Formula, Space group, System, Theory, Remark, Result
PtPd₃, P-6m2, -, PBEsol, -, resistivity at 300 K 16 μΩ cm
K₂CuIrH₆, P-3m1, "+1% biaxial strain in the (0001) plane, other dimensions held", PBEsol+SOC, -, "energy relative to the unstrained cell 0.446 meV/atom; mean in-plane stress, positive in tension 0.513 GPa"
Ba₂AuO₂Br, R-3m, -, r²SCAN, -, volume 27 Å³ per atom
ordered CdCl₁.₅Br₀.₅, Pmm2, -, r²SCAN+D3(BJ), -, volume 26 Å³ per atom
SrBaO4, C2/m, -, PBEsol, -, lowest optical phonon at the zone centre (negative if imaginary) 51.98 cm⁻¹; mean electronic relative permittivity 3.548; long-wavelength refractive index (mean over directions) 1.883
BeOsPb, I4mm, -, PBEsol, without LO-TO splitting, highest zone-center phonon frequency 465 cm⁻¹
Be3CdTe4, P-43m, on the lattice of Be3ZnTe4, HSE06, -, computed smallest direct gap 2.529 eV
ordered Ge₀.₇₅Si₀.₂₅, R3m, +1% biaxial strain in the (0001) plane, HSE12, -, "computed smallest direct gap 1.122 eV; energy relative to the unstrained cell 3.000 meV/atom; mean in-plane stress, positive in tension 1.997 GPa"
NaAlSe₂, C2/c, "+1.6% biaxial strain in the (001) plane, other dimensions held", HISS, -, computed smallest direct gap 4.016 eV
Na₂BeGeSeS₃, P1, -, PBEsol, -, highest zone-centre vibration of the computed cell 554.4 cm⁻¹; energy of mixing from Na2BeGeSe4 and Na2BeGeS4 in the I-4 structure 1.06 meV/atom; hole mass (harmonic mean over directions) 0.585 m_e
BeZnTe₂, R3m, "+2.4% biaxial strain in the (0001) plane, other dimensions held", r²SCAN, -, computed band gap 2.3 eV
V₃Mo₅, P4/mmm, "-1.5% biaxial strain in the (001) plane, other dimensions held", HSE06, -, "density of states within about 0.2 eV of the Fermi level 0.435 states/eV per atom; energy relative to the unstrained cell 13.20 meV/atom; mean in-plane stress, positive in tension -10.25 GPa"